When NpAl3 (space group Pm-3m, no. 221) (+4.5% uniaxial deformation along [110]) is calculated with r2SCAN meta-GGA (remark: not the ground state), the mean atomic volume is 19.8 Å^3/atom.
We ran r²SCAN+D3(BJ) on C5FeO5 (space group C2/c, no. 15) ((100) biaxial strain, ε = -2.4%) and found that its total energy per atom referenced to zero strain is 1.214 meV atom⁻¹ and its average of the two in-plane principal stresses (tension taken as positive) is -0.590 GPa.
We ran DFT-LDA on ZrTiSnS6 (space group R-3, no. 148) (ordered, space group R-3, 100% unlike pairs) and found that its CBM effective mass is 0.71 m₀.
When Ag2HgSiSTe3 (space group Cm, no. 8) is calculated with B3PW91, the calculated direct band gap is 1.452 eV.
We ran HSE06 hybrid DFT on Pb3TaTi2O9 (space group P-3m1, no. 164) (remark: doubtful: it includes the strain energy of another functional's geometry) and found that its enthalpy of formation is -2.30 eV/atom.
We ran DFT (PBEsol) on Y3Pt3Sn (space group Cmcm) and found that its bulk modulus K is 108 GPa.
When Hf3TaSn2 (space group P-3m1, no. 164) is calculated with DFT (PBEsol), the enthalpy of formation is -0.28 eV/atom.
We ran r2SCAN meta-GGA on ordered Si0.5Sn0.5 (space group P3m1, no. 156) and found that its bulk modulus K is 63 GPa.
We ran DFT (PBEsol) on SrCo3O4 (space group P4/mmm, no. 123) (remark: doubtful) and found that its DOS spin polarization near E_F is -83.06 %.
In the lab, MgSe (rock salt, Fm-3m) at ambient pressure shows a = 5.462 Å and a density of 4.21 g/cm³. We ran r2SCAN meta-GGA on rock-salt magnesium selenide (space group Fm-3m, no. 225) (under 2 GPa pressure) and found that its lattice parameter a is 5.413 angstrom, its mass per unit volume is 4.325 g/cm^3, its mean nearest-neighbour (NN) spacing is 2.706 angstrom and its average distance from the Mg site to its 6 nearest neighbors is 2.706 angstrom.
When PbWS2Se2 (space group P-3m1) (on the lattice of SnWS2Se2) is calculated with HSE06 hybrid DFT, the density of electronic states g(E) within roughly 0.2 eV on either side of the Fermi level is 0.243 states/eV per atom.
We ran PET-MAD-S 1.6 (machine-learned potential) on Cd8SeS3Te4 (space group Pm) (at 3 GPa) and found that its mean atomic volume is 28.7 Å^3/atom.